[DD-RSH-CAM] cubic Ba₂AlNbO₆ (Fm3̄m, no. 225), nitrogen substitutional on oxygen (N_O): (1+/0) thermodynamic transition level above the valence band edge = 2.30 eV, (1+/0) thermodynamic transition level below the conduction band edge = 3.26 eV, (0/1−) thermodynamic transition level above the valence band edge = 2.37 eV, (0/1−) thermodynamic transition level below the conduction band edge = 3.19 eV